| crystal | system | method | remark | result |
|---|---|---|---|---|
| amorphous In-Ga-Zn oxide (In:Ga:Zn = 2:1:3) | Zn atom (bonded to 4 O; 3.77 Å from the defect) at an O vacancy (charge 0; the missing O was bonded to 2 In, 1 Ga and 1 Zn; nearest metals In at 1.9 Å, In at 2.2 Å, Ga at 2.4 Å, Zn at 3.0 Å and Zn at 3.4 Å) | r2SCAN | not checked against measurements; a learned potential made the glass; includes a lasting rearrangement of the glass; with the core hole its sign may differ | Zn 1s XPS binding energy shift (initial-state approximation) referenced to the mean of all Zn sites in the defect-free film 0.38 eV; initial-state chemical shift of the Zn 1s XPS binding energy from the same atom's defect-free value 0.15 eV |
| amorphous InGaZnO4 of low density (5.24 g/cm³) | Zn atom (neighbours O at 1.91, 1.96, 2.01 and 2.08 Å; nearest metal Zn at 3.11 Å), defect-free, quenched sample 4 | r2SCAN | not checked against measurements; a learned potential made the glass | Zn 1s XPS binding energy shift (initial-state approximation) referenced to the mean of all Zn sites in the defect-free film -0.42 eV |
| amorphous mixed oxide of indium, gallium and zinc in the atomic proportions 1:3:6 | Zn atom (bonded to 4 O; 3.69 Å from the defect) at an O vacancy holding one H (charge -1; as H on metal; the missing O was bonded to 1 In, 2 Ga and 1 Zn; nearest metals Ga at 1.7 Å, Ga at 1.7 Å, Zn at 1.9 Å, In at 2.6 Å and Ga at 3.2 Å) | r2SCAN | not checked against measurements; a learned potential made the glass; metals trap two of the electrons, and in HSE06 such forms are almost never as stable as charge +1; without the cell's charged background, about 0.2 eV higher per unit of positive charge; with the core hole its sign may differ | Zn 1s XPS binding energy shift (initial-state approximation) referenced to the mean of all Zn sites in the defect-free film -0.01 eV; initial-state chemical shift of the Zn 1s XPS binding energy from the same atom's defect-free value 0.01 eV |
| amorphous mixed oxide of indium, gallium and zinc in the atomic proportions 1:1:4 | Zn atom (bonded to 5 O; 3.93 Å from the defect) at interstitial H (charge +1; as a hydroxyl; nearest metals Zn at 2.3 Å, Zn at 2.4 Å, Zn at 2.4 Å, In at 2.5 Å and Zn at 2.6 Å) | r2SCAN | not checked against measurements; a learned potential made the glass; includes a lasting rearrangement of the glass; without the cell's charged background, about 0.2 eV higher per unit of positive charge; with the core hole its sign may differ | Zn 1s XPS binding energy shift (initial-state approximation) referenced to the mean of all Zn sites in the defect-free film -0.09 eV; initial-state chemical shift of the Zn 1s XPS binding energy from the same atom's defect-free value -0.19 eV |